With CHGNet 0.3.0 (machine-learned potential), we obtain for TiNbN$_2$ in P4/mmm, No. 123 (+2.4% biaxial strain in the (110) plane, other dimensions held) a ΔE vs. the undeformed cell of 16.81 meV per atom and an average in-plane stress (tensile positive) of 10.35 GPa.
With MACE-MPA-0 (machine-learned potential), we obtain for IrWO$_5$ in Amm2, No. 38 (+0.8% biaxial strain in the (001) plane) a ΔE vs. the undeformed cell of 2.418 meV per atom and an average in-plane stress (tensile positive) of 3.462 GPa.
Calculations on Ni$_4$Cu$_5$Sn$_3$ in P3m1, No. 156 with PBEsol yield an atomic volume of 13.2 Å³/atom.
Calculations on ZnHgTe2 in R3m (+1% biaxial strain in the (0001) plane) with LDA yield a lowest zone-center optical phonon frequency (negative if imaginary) of 28.43 cm-1.
Calculations on Fe$_2$CoNi$_2$ in I4mm, No. 107 with PET-OMat-S (machine-learned potential) yield a C11 of 172.9 GPa, a C12 of 222.3 GPa, a C13 of 139.6 GPa, a C33 of 267.6 GPa and a C44 of 97.67 GPa.
Calculations on BaPbSn2O6 in Pm (on the lattice of BaPbTi2O6) with PBE yield a computed band gap of 2.09 eV.
With PW91, we obtain for ordered In$_{0.5}$GaAl$_{0.5}$O$_3$ in Cm, No. 8 (remark: doubtful: it includes the strain energy of another functional's geometry) an E$_{form}$ of -1.96 eV per atom.
Calculations on HfTaNbTiO8 in Cmm2 with TPSS yield an atomic volume of 11.9 Å³/atom.
Calculations on Sm2NiAsP in P63/mmc with PBE yield an atomic volume of 21.3 Å³/atom.
Calculations on Cs$_2$CuInBr$_6$ in I4/mmm, No. 139 with PBE yield a lowest zone-center optical phonon frequency (negative if imaginary) of -46.72 cm-1.
Calculations on ZrSiGe$_2$ in P3m1, No. 156 with PET-OMat-S (machine-learned potential) (remark: without LO-TO splitting) yield a maximum zone-center phonon frequency (no LO-TO splitting) of 324 cm-1.
Calculations on ordered ZnSe$_{0.5}$Te$_{0.5}$ in R3m, No. 160 (-1% biaxial strain in the (0001) plane) with PBE yield a strain along the (0001) plane normal of 0.602 %.
Calculations on ordered CdTe$_{0.75}$Se$_{0.25}$ in P$\bar{4}$3m, No. 215 (-1.5% biaxial strain in the (111) plane) with PBE+D3(BJ) yield a ΔE vs. the undeformed cell of 3.208 meV per atom and an average in-plane stress (tensile positive) of -1.026 GPa.
Calculations on CsCaI$_2$Br in Pmmm, No. 47 (+2% biaxial strain in the (001) plane) with LDA yield an atomic volume of 38.3 Å³/atom.
Calculations on AlSbO$_3$ in Pm$\bar{3}$m, No. 221 with PBE yield a Poisson's ratio (Hill) of 0.250, a longitudinal acoustic velocity (polycrystalline average) of 7.434 km/s, a transverse acoustic velocity v$_T$ in polycrystalline form of 4.292 km/s and a Debye temperature derived from elastic moduli of 646.1 K.
With rigid-ion Morse (force field), we obtain for forsterite (Mg2SiO4) in Pnma (-3% uniaxial strain along [100]) a ΔE vs. the undeformed cell of 4.474 meV per atom and an applied uniaxial stress (σ > 0 for tension) of -4.591 GPa.